DFT results

Crystal & Space group & System & Theory & Remark & Result \\
\hline
MgHgS2 & R-3m & - & DD-PBE0 & - & theoretical band-gap energy 2.72 eV \\
Sr$_{2}$CuInO$_{3}$Se & P4/nmm, tetragonal & - & HISS+SOC & - & electron effective mass m* 0.27 mₑ \\
ordered NaBeAs$_{0.25}$P$_{0.75}$ & Imm2, orthorhombic & - & HSE06 & without LO-TO splitting & highest-frequency Γ mode without LO–TO splitting 677 cm^-1 \\
MgAgZn$_{2}$ & P4/mmm, tetragonal & fixed MgPdZn$_{2}$ cell & HSE06 & without LO-TO splitting & highest-frequency Γ mode without LO–TO splitting 286 cm^-1 \\
LaPdSn$_{2}$Si & I4mm, tetragonal & - & LDA & - & cell volume per atom 21.8 Å^3/atom \\
MgHg2Se3 & P63mc & on the lattice of MgCd2Se3 & HSE06 & - & theoretical band-gap energy 0.71 eV \\
InRh$_{2}$Si & P4/mmm, tetragonal & - & r²SCAN & - & ΔH$_{f}$ -0.66 eV/atom \\
ZrNi2Sn & P63/mmc & - & PBEsol & - & ΔH$_{f}$ -0.58 eV/atom \\
Ni$_{2}$PtAg$_{3}$Bi$_{6}$ & R-3, rhombohedral & biaxially strained by +1% in the (0001) plane, cell otherwise fixed & r²SCAN & - & DOS near E$_{F}$ (about ±0.4 eV) 0.384 states/eV per atom; strain energy 2.603 meV atom⁻¹; average in-plane stress (σ$_{xx}$ + σ$_{yy}$)/2 (tensile > 0) 1.695 GPa \\
Mg$_{4}$S$_{5}$O$_{3}$ & R3, rhombohedral & - & r²SCAN & - & hole conductivity effective mass (directional harmonic mean) 1.579 mₑ; largest normal-mode wavenumber at the simulation cell's Brillouin-zone center 656.7 cm^-1; alloy formation enthalpy from the Pa-3 parent compounds MgO$_{2}$ and MgS$_{2}$ 28.43 meV atom⁻¹ \\
KCu3SSe & P3m1 & - & PET-OMAD-S (machine-learned potential) & - & compression modulus 17 GPa \\
Hf$_{2}$Sb & I4/mmm, tetragonal & - & rMS-RPBEl & - & ΔH$_{f}$ -0.45 eV/atom \\
LaIr$_{2}$Zn$_{2}$ & I4/mmm, tetragonal & - & HSE06 & doubtful: it includes the strain energy of another functional's geometry & ΔH$_{f}$ -0.45 eV/atom \\
Na$_{3}$TaS$_{2}$Se$_{2}$ & Fmm2, orthorhombic & - & r2SCAN+rVV10 & - & ΔH$_{f}$ -1.26 eV/atom \\
Ni$_{5}$GeAs & P4/mmm, tetragonal & - & LDA & - & DOS near E$_{F}$ (about ±0.2 eV) 0.608 states/eV per atom \\
In4Co & I4/m & on the lattice of Mg4Co & r²SCAN & - & min. optical phonon freq. at Γ (imag. as negative) 57.52 cm^-1 \\
LaAuCo2 & R3m & - & BLYP & doubtful: it includes the strain energy of another functional's geometry & ΔH$_{f}$ -0.22 eV/atom \\
ordered AuIn$_{0.2}$Al$_{0.8}$ & P4/mmm, tetragonal & - & HSE06 & - & ΔH$_{f}$ -0.22 eV/atom \\
Ca$_{3}$Ag$_{2}$Si & P4/mmm, tetragonal & - & LDA & - & cell volume per atom 22.2 Å^3/atom \\
LiIrNiGa & Imm2 & - & AM05 & - & theoretical band-gap energy 0.00 eV \\
Ti$_{2}$WAl & P4/mmm, tetragonal & - & PBEsol+DMFT & - & largest persistent d-electron local moment in the paramagnet 0.106 μB; largest instantaneous d-shell moment m$_{inst}$ 1.613 μB; m*/m$_{band}$ 1.096 \\
Hf2ZrSSe5 & Cm & +2% biaxial strain in the (001) plane & HSE06+D3 & - & theoretical band-gap energy 1.41 eV \\
Ca$_{5}$VO$_{6}$ & C2/m, monoclinic & uniaxial strain ∥ [010]: +2% & r²SCAN & not the ground state & largest single-site spin moment (m$_{max}$) 2.408 μB; strain energy 3.154 meV atom⁻¹; σ$_{uniaxial}$ (tensile > 0) 3.862 GPa \\
ordered Zn$_{0.75}$Hg$_{0.25}$S$_{0.75}$Se$_{0.25}$ & Pm, monoclinic & - & Stillinger-Weber (force field) & - & Debye temperature from elastic constants 269.2 K \\